{"compound": "Ti2ON2", "space_group": "P1", "method": "r2SCAN+rVV10", "incompressibility [GPa]": 237}
{"compound": "ZnRh2Sr2", "space_group": "Immm", "method": "r²SCAN", "incompressibility [GPa]": 67}
{"compound": "weberite-type CrMgNa2F7", "method": "r²SCAN", "incompressibility [GPa]": 66}
{"compound": "FeCuAg2O4", "space_group": "P2/m", "method": "r2SCAN+U", "incompressibility [GPa]": 148}